Simulation summary

Crystal  System  Method  Remark  Result
structural model 3 of the Si(001)/SiO2 interface  Si dangling bond (backed by three Si, a centre of the Pb family) near the interface, 0.9 Å into the Si from interface 1, total charge 0, reaction: Si-H + HCl → Si-Cl + H2  RPBE  one path at one site in one model; not checked against measurements  forward barrier 0.81 eV; reverse barrier 1.59 eV; reaction energy (final less initial state) -0.77 eV
a-In-Zn-O (cation ratio In:Zn = 2:1)  O atom (neighbours In at 2.04 Å (which has 5 O), In at 2.10 Å (5 O), In at 2.20 Å (5 O); 2.56 Å from the defect) at an O vacancy holding one H (charge +1; as H on metal; the missing O was bonded to 3 In and 1 Zn; nearest metals In at 2.3 Å, In at 2.4 Å, In at 2.4 Å, Zn at 2.7 Å and In at 2.9 Å)  LAK on r²SCAN geometries  such values missed their lab check; a learned potential made the glass; the structure isn't a minimum in HSE06; includes a lasting rearrangement of the glass  quadrupole coupling C_Q of ¹⁷O 3.63 MHz; field-gradient asymmetry η 0.31
O2(a) → 2 O(a) over Rh(111) predosed with P to 6.0 atoms/nm²  in-plane cell area 1.01 nm²  harmonic transition-state theory on optB88-vdW//rev-vdW-DF2  the same calculation in rev-vdW-DF2 missed its lab check on clean surfaces' barriers; no saddle, as the path falls straight to the products; may be too fast, as any rise to the separated fragments isn't counted; a reactant or product has no intact minimum  log10 of the backward rate constant in s⁻¹ (300 °C, per site at unit coverages) -18.5
bulk ZnTe (F-43m) in which 1.56% of the tellurium sites are occupied by chlorine (impurity density 2.8×10²⁰ cm⁻³)  regular array of uncharged dopant atoms, r2SCAN+rVV10-optimized cell of the undoped host, spin-orbit effects omitted  LAK on r²SCAN geometries  not checked against measurements  number of free electrons per dopant 1